| Formula | System | Functional | Remark | Result |
|---|---|---|---|---|
| bare Ru(0001) | reaction 2 SiC4H11O3* → SiC4H12O3* + C4H9 + SiHO3* at a full inhibitor layer of butyltrihydroxysilane (bound by Si(nBu)(OH)3 → SiC4H11O3* + ½ H2; 5.1 per nm²), 1.57 nm² cell | rev-vdW-DF2//r2SCAN+rVV10 | r2SCAN+rVV10 missed its lab check on layers' densities and losses | activation barrier 2.56 eV |
| Cl-covered m-HfO2(-111) (terminal: 2.3 nm⁻², bridging: 6.9 nm⁻²) | reaction Mo(CO)6 → Mo(CO)5* + CO, A = 1.31 nm² per cell | ωB97M-V//r2SCAN+rVV10 | r2SCAN+rVV10 missed its lab check on barriers; includes the strain of a crowded layer | activation barrier (from the adsorbed state) 1.38 eV; transition-state energy (relative to the separated reactants) 0.84 eV |
| amorphous InGaZnO4 with 6.9×10¹⁴ OH/cm² | reaction O-H* + Ru(PhEt)(Et-chd) → O-Ru(PhEt)(Et-chd·H)* (Ru(PhEt)(Et-chd) = (1-ethyl-1,4-cyclohexadiene)(ethylbenzene)ruthenium), A = 1.16 nm² per cell | rev-vdW-DF2//r2SCAN+rVV10 | r2SCAN+rVV10 missed its lab check on barriers; a lower path may exist; crowded by its periodic images; one patch of a glass that a learned potential made; the slab has a lower form | activation barrier (from the adsorbed state) 1.11 eV; transition-state energy (relative to the separated reactants) 0.08 eV |
| amorphous MoO3 with an OH density of 4.1 nm⁻², as a model of native Mo oxide | reaction Ru(EtCp)2 → C14H17Ru* + H* (by C-H scission; Ru(EtCp)2 = bis(ethylcyclopentadienyl)ruthenium) at a full inhibitor layer of bis(dimethylamino)dimethylsilane (bound by SiMe2(NMe2)2 + H* → SiC4H12N* + C2H7N; 2.0 per nm²), less one molecule per cell,, A = 1.46 nm² per cell | optB88-vdW//r2SCAN+rVV10 | not checked against measurements; from a constrained structure, not a true saddle; one patch of a glass that a learned potential made; the adsorbed precursor is ionized, so this holds only at about one per cell | activation barrier (from the adsorbed state) 1.43 eV |
| F-terminated TiN(111) (a full F monolayer on the sites of the next N layer) | reaction F* + Hf(NEtMe)4 → NEtMe* + HfF(NEtMe)3 (Hf(NEtMe)4 = tetrakis(ethylmethylamido)hafnium), A = 0.93 nm² per cell | optB88-vdW//r2SCAN+rVV10 | r2SCAN+rVV10 missed its lab check on barriers; a higher saddle may lie on the way; a structure isn't fully relaxed; crowded by its periodic images | activation barrier (from the adsorbed state) 2.04 eV; transition-state energy (relative to the separated reactants) 0.75 eV |
| Si(100)-(2×1), with one H on each dimer atom, carrying the product of Si-H* + Ru(tmm)(CO)3 → Si-Ru(CO)3(tmm·H)* | reaction Ru(CO)3(tmm·H)* + H2 → Ru(CO)2(tmm·H)(H2)* + CO, A = 1.18 nm² per cell | optB88-vdW//r2SCAN+rVV10 | not checked against measurements; from a constrained structure, not a true saddle; the precursor's own reaction is doubtful | activation barrier (from the adsorbed state) 1.27 eV; transition-state energy (relative to the separated reactants) 1.22 eV |
| Cu2O(100) with 5.6 bridging OH per nm² (a model of copper's native oxide), carrying the product of Ru(cymene)(chd) → C16H21Ru* + H* (by C-H scission, and then H2O leaves to the gas, taking the surface's OH with it) | reaction Ru(cymene)(C6H7)* + H2 → RuH(C6H7)(cymene·H)*, A = 1.43 nm² per cell | optB88-vdW//r2SCAN+rVV10 | not checked against measurements; a lower path may exist; the precursor's own reaction is doubtful | activation barrier (from the adsorbed state) 1.46 eV; transition-state energy (relative to the separated reactants) 1.33 eV |
| bare Cu(110) | reaction C4H9S* → C4H9* + S* at a full inhibitor layer of butanethiol (bound by BuSH → C4H9S* + ½ H2; 5.6 per nm²), 1.08 nm² cell | RPBE//r2SCAN+rVV10 | r2SCAN+rVV10 missed its lab check on layers' densities and losses; other bonds change too | activation barrier 1.32 eV |
| bare NiAl(110) | reaction Ru(dmbd)(CO)3 → Ru(dmbd)(CO)2* + CO* (Ru(dmbd)(CO)3 = tricarbonyl(2,3-dimethylbutadiene)ruthenium), 0.92 nm² cell | rev-vdW-DF2//r2SCAN+rVV10 | r2SCAN+rVV10 missed its lab check on barriers; a higher saddle may lie on the way; the adsorbed molecule has a nearly broken bond | activation barrier (from the adsorbed state) 0.01 eV |
| bare tungsten(110) | reaction WOCl4 → WOCl4* (between the inhibitors) at a full inhibitor layer of butanethiol (bound by BuSH → C4H9S* + ½ H2; 6.1 per nm²), less one molecule per cell,, A = 1.48 nm² per cell | rev-vdW-DF2//r2SCAN+rVV10 | not checked against measurements; a lower path may exist; its electronic state is in doubt; the adsorbed precursor is ionized, so this holds only at about one per cell; the inhibitors move aside, over an unknown barrier; the reference layer relaxed to a lower form; the top may be a constrained point on the way into the layer | activation barrier (from the adsorbed state) 0.17 eV |
| bare cobalt(0001) | reaction RuCpEt(CO)2 → Ru(C5H5)(CO)2* + Et* (RuCpEt(CO)2 = dicarbonyl(cyclopentadienyl)(ethyl)ruthenium), A = 0.84 nm² per cell | optB88-vdW//r2SCAN+rVV10 | r2SCAN+rVV10 missed its lab check on barriers; a lower path may exist; a structure isn't fully relaxed | activation barrier (from the adsorbed state) 0.59 eV; transition-state energy (relative to the separated reactants) -1.34 eV |
| native oxide of tungsten, modeled as amorphous WO3 with 4.1 OH per nm² | reaction O-H* + Ru(chd)(CO)3 → O-Ru(CO)3(chd·H)* (Ru(chd)(CO)3 = tricarbonyl(1,3-cyclohexadiene)ruthenium), A = 1.46 nm² per cell | HSE06-D3(BJ)//r2SCAN+rVV10 | r2SCAN+rVV10 missed its lab check on barriers; a higher saddle may lie on the way; one patch of a glass that a learned potential made | activation barrier (from the adsorbed state) 0.74 eV; transition-state energy (relative to the separated reactants) -0.21 eV |